Ge(100)-(2×1) surface made up of H–Ge–Ge–OH dimers with all OH groups on one side of the row, band of the Hf-N stretch of N bonded to two C and Hf (mixed with the rock of CH3 bonded to N; 2 modes per cell) at the reacting site after the step O-H* + Hf(NMe2)4 → O-Hf(NMe2)3* + HNMe2, cell covering 1.3 square nanometres / PBEsol (remark: the product may have lower forms) / intensity-weighted mean harmonic frequency 500 cm^-1
C solute at the Cu Σ5(310)[001] STGB (fcc), areal solute density 1.24 atoms/nm² / RPBE (remark: the same calculation in r2SCAN missed its lab check) / solute segregation energy from its most stable site in bulk Cu to the most favourable segregation site (negative for exothermic segregation) -0.72 eV
OH-terminated α-cristobalite SiO2(101), 4.9 single SiOH/nm², reaction O-Hf(NEt2)3* → O-HfH(NEt2)2* + EtN=CHMe (β-hydride elimination; following O-H* + Hf(NEt2)4 → O-Hf(NEt2)3* + HNEt2; the grafted Hf is bonded to one O and one OH of the surface), cell cross-section 1.63 nm² parallel to the surface / r²SCAN+rVV10 (remark: not checked against measurements; other bonds change too) / ΔE_r to the adsorbed product state, prior to desorption 1.70 eV
IGZO (P2/m), nearest-neighbor Al_Ga–V_O pair, cation-ordered structure, O site coordinated by 1 Ga + 3 In (mean distance 2.15 Å), total magnetic moment 0 μB for q = +2 and 1 μB for q = +1 / HSE06 (remark: one charge is never the lowest (negative U); the pair isn't bound at some charges; from an extrapolated curve; such values missed their lab check) / E_rel (q = +1, from the q = +2 geometry) 0.71 eV / Huang-Rhys parameter for charge state +1, from the relaxed geometry of charge state +2 28
Al(C2H5)2(ads) + TiCl4(ads) → Al(C2H5)2Cl(ads) + TiCl3(ads) on Al-terminated γ-TiAl(110) / harmonic transition-state theory on RPBE//rev-vdW-DF2 (remark: may include the slab's own magnetism; the program warned about an electronic state; a reactant or product has no intact minimum) / log10 of the site-normalized backward rate constant in s⁻¹ at unit coverages, 300 °C 9.4
amorphous Al2O3 with 7.2 F per nm², Ga atom (bonded to 3 C, and to O of the surface) of intact adsorbed GaMe3, coverage 0.90 per nm² / r²SCAN+rVV10 (remark: one small patch, and a learned potential made the glass; the surface is metastable, as it has a lower form; at best metastable, as a reacted form is lower; a bond of the surface opens) / smallest bonded Ga–C distance 1.93 Å / d_max(Ga–C) 2.20 Å / Ga(adsorbate)-O(surface) bond distance 2.16 Å / height h above the top non-H atom of the adsorbate-free slab 0.1 Å
the gas-phase dissociative ionization e⁻ + RhI4 → RhI3⁺ (rearranged) + I + 2 e⁻ / PBE0-D3(BJ)//ωB97X-D3(BJ) (remark: not checked against measurements; a ground state's spin is unsure) / 0 K thermochemical limit for the reaction 10.17 eV
hydroxylated monoclinic HfO2(-111) with 2.3×10¹⁴ terminal and 2.3×10¹⁴ bridging OH/cm², etch step *Hf + *OH + HCl(g) → *Hf-Cl + H2O(g) (HCl turning OH into H2O), simulation cell with a 1.31 nm² cross-section parallel to the surface / r²SCAN+rVV10 / q_TS(O) of the reacting atom (Bader) -1.30 e / q_TS(Cl) of the reacting atom (Bader) -0.59 e / q_TS(H) of the reacting atom (Bader) 0.51 e